Q: What does harmonic transition-state theory on r²SCAN+rVV10//rev-vdW-DF2 give for the dissociation of adsorbed HCOOH into adsorbed CHOH and O on I-precovered Mo(110) (5.3 I atoms per nm²) (1.12 nm² cell) (remark: the same calculation in rev-vdW-DF2 missed its lab check on clean surfaces' barriers; any barrier to entering the layer is left out)?
A: The log10 of the probability of reaction per impinging gas molecule at 300 °C, provided the layer does not block it is 0.0.

Task: estimate the harmonic transition-state theory on optB88-vdW//rev-vdW-DF2 result for the reaction Co(iPr-dad)2* → Co(CH3CH(CH3)NCHCNCH(CH3)CH3)(iPr-dad)* + H* on Si-terminated CoSi2(111) precovered with 6.1 H per nm² (1.49 nm² cell, iPr-dad: 1,4-diisopropyl-1,4-diazabutadiene) (remark: the same calculation in rev-vdW-DF2 missed its lab check on clean surfaces' barriers; any barrier to entering the layer is left out; may be too fast, as any rise to the separated fragments isn't counted).
Answer: log10 of the probability of reaction per impinging gas molecule at 300 °C, provided the layer does not block it -3.6

Task: estimate the harmonic transition-state theory on rev-vdW-DF2 result for the bond-breaking step CH3CH(CH3)OH* → CH3CH(CH2)OH* + hydrogen adatom on rhodium (111) with a preadsorbed CH2CHCH2 density of 3.0 nm⁻² (1.01 nm² cell) (remark: this method missed its lab check on clean surfaces' barriers; any barrier to entering the layer is left out; may be too fast, as any rise to the separated fragments isn't counted).
Answer: log10 of the probability of reaction per impinging gas molecule at 300 °C, provided the layer does not block it -4.6

Q: What does harmonic transition-state theory on RPBE//rev-vdW-DF2 give for the reaction N2H4* → 2 NH2* on Ru(0001) precovered with 1.9 chd per nm² (1.59 nm² cell, chd: 1,3-cyclohexadiene) (remark: any barrier to entering the layer is left out)?
A: The log10 of the probability of reaction per impinging gas molecule at 300 °C, provided the layer does not block it is -4.4.

Task: estimate the harmonic transition-state theory on optB88-vdW//rev-vdW-DF2 result for H abstraction from CH3OH* forming CH2OH* and H* on Ir(211) functionalized with 1.6 acac per nm² (1.82 nm² cell, acac: acetylacetonate) (remark: the same calculation in rev-vdW-DF2 missed its lab check on clean surfaces' barriers; the layer has a lower arrangement that the search missed; the layer rearranges into a higher form than its reference, and a lower one may exist; the search may have missed a lower arrangement of the layer; any barrier to entering the layer is left out).
Answer: log10 of the probability of reaction per impinging gas molecule at 300 °C, provided the layer does not block it -0.6

Task: estimate the harmonic transition-state theory on r²SCAN+rVV10//rev-vdW-DF2 result for the reaction Ti(CH3)2Cp2* → Ti(CH3)Cp2* + CH3* on Si-terminated C54-TiSi2(111) precovered with 2.8 (Cp) per nm² (1.82 nm² cell) (remark: the same calculation in rev-vdW-DF2 missed its lab check on clean surfaces' barriers; any barrier to entering the layer is left out; no saddle, and the path may rise further; may be too fast, as any rise to the separated fragments isn't counted).
Answer: log10 of the probability of reaction per impinging gas molecule at 300 °C, provided the layer does not block it -0.3

Task: estimate the harmonic transition-state theory on RPBE//rev-vdW-DF2 result for the dissociation of adsorbed Co(CO)3(NO) into adsorbed Co(CO)3 and NO on the Co/Si-terminated CoSi(100) surface bearing 12.8 H atoms per nm² (1.17 nm² cell) (remark: the layer rearranges into a higher form than its reference, and a lower one may exist; only an estimate, as no saddle converged; may be too fast, as any rise to the separated fragments isn't counted; further bonds break past the saddle).
Answer: log10 of the probability of reaction per impinging gas molecule at 300 °C, provided the layer does not block it -24.1

Task: estimate the harmonic transition-state theory on RPBE//rev-vdW-DF2 result for the reaction SiH2I2* → SiH2I* + I* on Si-terminated NiSi2(111) precovered with 8.7 Cl per nm² (1.15 nm² cell) (remark: the barrier may be too high, as the path starts above the reactants' lowest state; the surface itself rearranges; the layer rearranges into a higher form than its reference, and a lower one may exist).
Answer: log10 of the probability of reaction per impinging gas molecule at 300 °C, provided the layer does not block it -41.8